Calculated properties

the reaction cyclo[CH(O)CH2CH2CHCHCH]* → cyclo[CCHCH(O)CH2CH2CH]* + H* on Ru(0001) was studied in optB88-vdW//rev-vdW-DF2 (remark: not checked against measurements), where its reaction energy at infinite separation of the adsorbed species equals 0.11 eV.
The reaction O-H* + HfI4 → O-HfI3* + HI on amorphous Al₂O₃ surface bearing 7.2 OH groups per nm² (1.11 nm² cell) was studied in optB88-vdW//r2SCAN+rVV10 (remark: not checked against measurements; one patch of a glass that a learned potential made; other bonds change too; the slab has a lower form), where its adsorbed-product state energy with respect to the isolated reactants equals -1.48 eV, its ΔE_rxn (separated reactants → separated products) equals -0.94 eV and its by-product desorption energy equals 0.54 eV.
Within PBE0-D3(BJ) on r2SCAN+rVV10 geometries, the reaction Al-N + HCl → Al-Cl + H-N of one molecule with one Al-N bond in a-AlN (at one 1.85 Å bond picked for a low transition state, with the attacked Al bonded to 4 N, and the leaving N to 4 Al at angles of 88°, 92° and 113° to the bond) (remark: the same calculation in r2SCAN+rVV10 missed its lab check on reaction energies; a learned potential made the glass; other bonds change too; the search is unsure in glasses with a metal; the molecule falls apart with no barrier; the attacked bond doesn't fully break) is found to have a reaction energy ΔE referenced to the isolated molecule and the bare glass, negative if favorable of -0.92 eV.
Within optB88-vdW//rev-vdW-DF2, the bimolecular surface step from Al(N(CH₃)₂)2* + Ta(CH₃)₃Cl₂* to Al(N(CH₃)₂)2Cl* + Ta(CH₃)₃Cl* on Al₃Ta(110) terminated by Al atoms (remark: this method puts whole depositions too far uphill; an adsorbed state has a lower form, perhaps behind a barrier) is found to have a reaction energy at infinite separation of the adsorbed species of -2.33 eV.
Within RPBE//rev-vdW-DF2, CH₃NH* ⟶ CH₃N* + H* at the Ni-terminated (100) facet of δ-phase Ni₂Si (lattice constants b < a < c) (remark: not checked against measurements) is found to have a reaction energy at infinite separation of the adsorbed species of 0.51 eV.
Within RPBE//rev-vdW-DF2, the reaction cyclo[CH(O)CHCHCHCH]* → cyclo[CCHCH(O)CHCH]* + H* on W(110) (remark: not checked against measurements) is found to have a reaction energy at infinite separation of the adsorbed species of -0.17 eV.
The reaction MoF6 → MoF5* + F* (dissociative adsorption) on bare monoclinic HfO2(-111) (1.31 nm² cell) was studied in RPBE//r2SCAN+rVV10 (remark: not checked against measurements; a further reaction gives a lower product), where its reaction energy ΔE, separated reactants → product equals -1.29 eV.
the reaction MoF* + H* → Mo* + HF* on Si-terminated hexagonal MoSi2(10-11) was studied in rev-vdW-DF2 (remark: this method puts whole depositions too far uphill), where its reaction energy at infinite separation of the adsorbed species equals 2.06 eV.
Within optB88-vdW//r2SCAN+rVV10, the reaction MoO2Cl2 → MoO2Cl* + Cl* at a full inhibitor layer of trimethylamine (bound by NMe3 → C3H8N* + ½ H2; 3.3 per nm²), less one molecule per cell, on bare Mo(110) (1.54 nm² cell) (remark: not checked against measurements; its electronic state is in doubt) is found to have an adsorbed-product state energy with respect to the isolated reactants of -4.56 eV.
Within r2SCAN+rVV10//rev-vdW-DF2, the reaction Ta(Cp)* → Ta(cyclo[CCHCHCHCH])* + H* on N-terminated ε-TaN(10-11) (remark: this method puts whole depositions too far uphill) is found to have a reaction energy at infinite separation of the adsorbed species of -0.50 eV.
Within RPBE//r2SCAN+rVV10, the ligand transfer O* + NbF5 → O-NbF4* + F*, which hands F to a top Ga atom (originally bonded to 3 O) on clean β-Ga₂O₃(010) surface (1.37 nm² cell) (remark: not checked against measurements; other bonds change too; the surface is metastable, as it has a lower form) is found to have an energy of reaction at the most stable site found, referenced to the separated reactants of -3.01 eV.
*N₂H₄ → *NH₂NH + *H over Rh(211) was studied in optB88-vdW//rev-vdW-DF2 (remark: not checked against measurements), where its reaction energy at infinite separation of the adsorbed species equals -0.33 eV.
Within optB88-vdW//r2SCAN+rVV10, the reaction O-H* + Ru(cymene)(chd) → O-Ru(cymene)(chd·H)* (Ru(cymene)(chd) = (1,3-cyclohexadiene)(p-cymene)ruthenium) on β-Si₃N₄(0001) surface with OH and NH densities of 6.0 and 6.0 nm⁻², respectively (1.50 nm² cell) (remark: not checked against measurements; the slab has a lower form) is found to have an adsorbed-product state energy with respect to the isolated reactants of -0.63 eV.
Within optB88-vdW//r2SCAN+rVV10, the reaction Hf(NMe2)4 → C8H23HfN4* + H* (by C-H scission; Hf(NMe2)4 = tetrakis(dimethylamido)hafnium) at a full inhibitor layer of acetic acid (bound by AcOH + OH* → C2H3O2* + H2O; 3.8 per nm²) on OH-terminated disordered RuO₂ layer on Ru(0001) at 3.8 OH/nm², modelling native ruthenium oxide (1.57 nm² cell) (remark: not checked against measurements; a product has no bond to the surface, and might desorb; its electronic state is in doubt; one patch of a glass that a learned potential made) is found to have an adsorbed-product state energy with respect to the isolated reactants of -1.09 eV.
Within rev-vdW-DF2, the reaction Co(tmeda)Cl2* → CoCl2* + tmeda* on Co(0001) (tmeda: tetramethylethylenediamine) (remark: this method puts whole depositions too far uphill; a bond is so stretched that an adsorbate may be little more than its pieces) is found to have a reaction energy at infinite separation of the adsorbed species of 0.37 eV.
Within r2SCAN+rVV10, the reaction O-H* + Ru(tmm)(CO)3 → O-Ru(CO)3(tmm·H)* (Ru(tmm)(CO)3 = tricarbonyl(trimethylenemethane)ruthenium) on hydroxylated monoclinic ZrO2(-111), with 4.5 bridging OH per nm² (1.33 nm² cell) (remark: not checked against measurements) is found to have an adsorbed-product state energy with respect to the isolated reactants of -0.56 eV.
The reaction BCl3(g) → BCl2* + Cl* (dissociative adsorption) at the two atoms of one dimer (bare Ge and bare Ge) on H-terminated Si(001)-(2×1) except at the reaction site (2.36 nm² cell) was studied in rev-vdW-DF2//r2SCAN+rVV10 (remark: not checked against measurements), where its reaction energy ΔE, separated reactants → product equals -1.35 eV.
Within r2SCAN+rVV10//rev-vdW-DF2, the surface dissociation step IrF₄* + * → IrF₃* + F* on Al/Ir-terminated IrAl(110) (remark: this method puts whole depositions too far uphill) is found to have a reaction energy at infinite separation of the adsorbed species of -0.14 eV.
The reaction Ta(NMe2)5 → Ta(NMe2)4* + NMe2* (Ta(NMe2)5 = pentakis(dimethylamido)tantalum) at a full inhibitor layer of butanethiol (bound by BuSH → C4H9S* + ½ H2; 6.1 per nm²), less one molecule per cell, on pristine Cu(111) (1.48 nm² cell) was studied in rev-vdW-DF2//r2SCAN+rVV10 (remark: not checked against measurements; a product has no bond to the surface, and might desorb; a surface atom is drawn up, over an unknown barrier), where its adsorbed-product state energy with respect to the isolated reactants equals 1.89 eV.
Within RPBE//r2SCAN+rVV10, the ligand transfer F* + Al(CH3)3 → CH3* + AlF(CH3)2, which hands CH3 to the added Zr atom (originally bonded to 6 F) on β-ZrF₄(100) with one extra ZrF₄ unit (1.54 nm² cell) (remark: not checked against measurements; the product has a lower form) is found to have a ΔE_rxn (separated reactants → separated products) of 0.93 eV and an E_des of the gaseous product of 1.54 eV.
The reaction Si-CH3 + H2O → Si-OH + CH4 of one molecule with one Si-CH3 bond in porous organosilicate glass (SiCOH) with two methyl groups to three Si (modelled as Si27C18O45H54) (at one 1.84 Å bond picked as typical, with the attacked Si bonded to 3 O and 1 C, and the leaving C to 3 H and 1 Si at angles of 111°, 111° and 112° to the bond) was studied in r2SCAN+rVV10 (remark: this method missed its lab check on reaction energies; the glass is a bond-switching model), where its final-state energy relative to the free reactant molecule and pristine glass (by-product in the gas phase, negative if exoergic) equals -1.20 eV.
Within optB88-vdW//rev-vdW-DF2, chlorine loss from adsorbed SiH₂Cl₂ (SiH₂Cl₂* → SiH₂Cl* + Cl*) on the Si/Ti-terminated C54-TiSi₂(131) slab with bulk axes a < b < c (remark: not checked against measurements) is found to have a reaction energy at infinite separation of the adsorbed species of -1.16 eV.
the reaction Ti(N(CH3)2)2(NH2)(Cp)* → Ti(N(CH3)2)2(Cp)* + NH2* on N/Ti-terminated TiN(100) was studied in r2SCAN+rVV10//rev-vdW-DF2 (remark: this method puts whole depositions too far uphill), where its reaction energy at infinite separation of the adsorbed species equals 0.04 eV.
Ta(CO)₄* → Ta(CO)₃* + CO* on Si-terminated TaSi₂(10-12) was studied in RPBE//rev-vdW-DF2 (remark: this method puts whole depositions too far uphill; the surface itself rearranges), where its reaction energy at infinite separation of the adsorbed species equals -1.00 eV.
NH₃(ads) → NH₂(ads) + H(ads) on acetylacetonate-covered Ir(111) (3.1 ligands/nm²) (1.61 nm² cell, acac: acetylacetonate) was studied in RPBE//rev-vdW-DF2 (remark: not checked against measurements; the layer rearranges into a higher form than its reference, and a lower one may exist; the layer rearranges into a lower form than its reference; the layer has a lower arrangement that the search missed; the search may have missed a lower arrangement of the layer), where its reaction energy at infinite separation of the adsorbed species equals 0.84 eV.
Within rev-vdW-DF2, MoO(H₂O)(NH)* dissociation to MoO(NH)* + H₂O* on β-Mo₂N(001) (Mo/N termination) (remark: this method puts whole depositions too far uphill) is found to have a reaction energy at infinite separation of the adsorbed species of -0.05 eV.
the reaction CH3C(C)NCHC* + O* → CH2C(C)NCHC* + OH* on Ni(111) was studied in optB88-vdW//rev-vdW-DF2 (remark: not checked against measurements), where its reaction energy at infinite separation of the adsorbed species equals 0.90 eV.
Within optB88-vdW//r2SCAN+rVV10, the reaction [C2H3O2]* + Ru(tmm)(CO)3 → [C2H3O2]Ru(tmm)(CO)2* + CO (Ru(tmm)(CO)3 = tricarbonyl(trimethylenemethane)ruthenium) at a full inhibitor layer of acetic acid (bound by AcOH + OH* → C2H3O2* + H2O; 3.9 per nm²), less one molecule per cell, on amorphous Ta₂O₅ surface bearing 4.7 OH groups per nm² (1.27 nm² cell) (remark: not checked against measurements; one patch of a glass that a learned potential made; the slab has a lower form) is found to have an adsorbed-product state energy with respect to the isolated reactants of 0.00 eV and a ΔE_rxn (separated reactants → separated products) of 0.33 eV.
H₂O* + Cl* → HCl* + OH* on the Si-terminated PtSi(011) surface (b < a < c) was studied in RPBE//rev-vdW-DF2 (remark: not checked against measurements), where its reaction energy at infinite separation of the adsorbed species equals 0.29 eV.
Within optB88-vdW//rev-vdW-DF2, the reaction W(C6H6)2* → W(cyclo[CCHCHCHCHCH])(C6H6)* + H* on Si-terminated tetragonal WSi2(112) (remark: this method puts whole depositions too far uphill) is found to have a reaction energy at infinite separation of the adsorbed species of -2.14 eV.
the reaction AlI* → Al* + I* on Al-terminated γ-TiAl(110) was studied in r2SCAN+rVV10//rev-vdW-DF2 (remark: this method puts whole depositions too far uphill; the slab's lower magnetic state isn't used), where its reaction energy at infinite separation of the adsorbed species equals 0.89 eV.
Within HSE06-D3(BJ)//r2SCAN+rVV10, the reaction [C4H9S]* + MoCl5 → Cl* + [C4H9S]MoCl4 at a full inhibitor layer of butanethiol (bound by BuSH + OH* → C4H9S* + H2O; 4.1 per nm²) on amorphous WO₃ with 4.1 × 10¹⁴ OH/cm² (model of W native oxide) (1.46 nm² cell) (remark: not checked against measurements; one patch of a glass that a learned potential made; other bonds change too) is found to have a ΔE_rxn (separated reactants → separated products) of 0.65 eV.